Q: What does PBEsol give for the (010) surface of W2GeSi3 (Cmmm) (7.9 Å film)?
A: The work function φ is 4.45 eV.

Task: estimate the PBE result for a two-dimensional structure of TaS2 (tantalum sulfide) (R-3m) (number of layers: 1).
Answer: D(E) averaged from about 0.2 eV below to about 0.2 eV above E_F 0.477 states/eV per atom

Q: What does PBEsol give for the (11-20) surface plane of BGaSb2 (P3m1) (film thickness 7.9 Å)?
A: The calculated E_g (direct) is 0.694 eV.

Q: What does PBE+rVV10L give for the (110) surface plane of ordered Ba0.5Sr0.5O (P4/mmm) (film thickness 5.4 Å)?
A: The EA is 1.38 eV.

Q: What does PBEsol give for LaYV2O8 (lanthanum yttrium vanadium oxide) (I-4m2) (remark: doubtful)?
A: The directional harmonic mean hole mass ⟨1/m_h*⟩⁻¹ is 1.510 m₀.

Task: estimate the PBEsol result for the (11-20) surface plane of intermetallic Ba2AgAuBi2 (P-6m2) (film thickness 10.0 Å).
Answer: VBM depth below vacuum 3.23 eV

Task: estimate the B3LYP result for a neutral Li-on-Ti antisite in Li2TiSiO5 (P4/nmm) (36-atom cell).
Answer: calculated widest gap in the density of states around E_F 3.876 eV, calculated energy separation between the highest filled and lowest empty states 0.883 eV, net μ_spin per cell 2.999 Bohr magnetons and highest spin magnetic moment among all atomic sites 1.229 Bohr magnetons

Task: estimate the PBE result for the (100) surface plane of ordered W0.5Mo0.5Si2 (Cmmm) (film thickness 4.6 Å).
Answer: work function φ 4.27 eV